{"compound": "Ba2PtCuSb2", "space_group": "P-6m2", "method": "GGA-PBEsol", "enthalpy of formation [eV per atom]": -0.82}
{"compound": "triclinic C44H34N2S6", "space_group": "P-1", "method": "rVV10", "enthalpy of formation [eV per atom]": -0.08}
{"compound": "WCo4Cu", "space_group": "F-43m", "method": "RPA@PBEsol", "remark": "doubtful: it includes the strain energy of another functional's geometry", "enthalpy of formation [eV per atom]": 0.23}
{"compound": "CsRbSnI6", "space_group": "P4/nmm", "method": "GGA-PBEsol", "enthalpy of formation [eV per atom]": -1.12}
{"compound": "tetragonal Co6WTa", "space_group": "I4mm", "method": "r²SCAN", "enthalpy of formation [eV per atom]": 0.06}
{"compound": "tetragonal Rh8Fe2TiZrMg4", "space_group": "I4/mmm", "method": "r²SCAN", "remark": "doubtful: it includes the strain energy of another functional's geometry", "enthalpy of formation [eV per atom]": -0.63}
{"compound": "Pt3Ir2CuAl6", "space_group": "Cmmm", "method": "vdW-DF-C09", "enthalpy of formation [eV per atom]": -0.79}
{"compound": "tetragonal SiGe7", "space_group": "P-4m2", "method": "r²SCAN", "enthalpy of formation [eV per atom]": 0.01}
{"compound": "monoclinic CaSrPb2S4", "space_group": "P2/m", "method": "GGA-PBEsol", "enthalpy of formation [eV per atom]": -1.35}
{"compound": "orthorhombic CP2OSe2", "space_group": "P2_12_12_1", "method": "rev-vdW-DF2", "enthalpy of formation [eV per atom]": 0.45}
{"compound": "TiTa2SiC4", "space_group": "R3m", "method": "RPA@r²SCAN", "enthalpy of formation [eV per atom]": -0.40}
{"compound": "ZrSn3S7Te", "space_group": "P3m1", "method": "SOGGA", "remark": "doubtful: it includes the strain energy of another functional's geometry", "enthalpy of formation [eV per atom]": -0.65}
{"compound": "tetragonal Ru5Ir4", "space_group": "I4/mmm", "method": "GGA-PBEsol", "enthalpy of formation [eV per atom]": 0.04}
{"compound": "CuAgGa2S3Te", "space_group": "Cm", "method": "r²SCAN", "enthalpy of formation [eV per atom]": -0.54}
{"compound": "tetragonal Bi2OS2", "space_group": "P4/nmm", "method": "r²SCAN+D3(BJ)", "enthalpy of formation [eV per atom]": -0.83}
{"compound": "trigonal V2Ag2MgBaO8", "space_group": "P-3", "method": "SCAN", "remark": "doubtful: it includes the strain energy of another functional's geometry", "enthalpy of formation [eV per atom]": -2.41}
{"compound": "tetragonal ZnAuPtPd", "space_group": "I4/mmm", "method": "HSE06", "enthalpy of formation [eV per atom]": -0.44}
{"compound": "InSb", "space_group": "Cmcm", "method": "r²SCAN", "enthalpy of formation [eV per atom]": -0.06, "observed": "InSb (cubic, F-43m): formation enthalpy = -30.5 kJ/mol (298 K)"}
{"compound": "tetragonal NiCoCaSi2", "space_group": "P4_2/mmc", "method": "r²SCAN", "enthalpy of formation [eV per atom]": -0.59}
{"compound": "tetragonal Sn4Au4SrBa", "space_group": "P4mm", "method": "BLYP", "enthalpy of formation [eV per atom]": -0.55}
{"compound": "monoclinic Ir2I5Br", "space_group": "Cm", "method": "rVV10", "enthalpy of formation [eV per atom]": -0.51}
{"compound": "Mn2Cu3Ge", "space_group": "P63/mmc", "method": "GGA-PBEsol", "remark": "not the ground state", "enthalpy of formation [eV per atom]": 0.11}
{"compound": "tetragonal Li2IrMg", "space_group": "I4/mmm", "method": "mBEEF", "enthalpy of formation [eV per atom]": -0.12}
{"compound": "tetragonal AlNi4Y2Si3", "space_group": "P-4m2", "method": "vdW-DF-cx", "enthalpy of formation [eV per atom]": -0.86}